## orthorhombic Ti2Au3 in Cmcm, no. 63
EAM (force field) results
volume: 17.8 Å³ per atom

## trigonal Fe7Al2 in P-3m1, no. 164, P = 10 GPa
r2SCAN meta-GGA results
density of states within about 0.2 eV of the Fermi level: 0.521 states/eV per atom
spin polarisation near the Fermi level: -25.19 %
largest spin moment on one atom: 2.486 μB

## orthorhombic Sc2Fe2Ge3 in Cmcm, no. 63
r2SCAN+rVV10 results
net magnetic moment: 0.71 μB per atom

## tetragonal Fe2WCSn in P4/mmm, no. 123, at the lattice parameters of Fe2CrCSn
LAK results
density of states within about 0.2 eV of the Fermi level: 0.477 states/eV per atom
spin polarisation near the Fermi level: -71.74 %
largest spin moment on one atom: 2.392 μB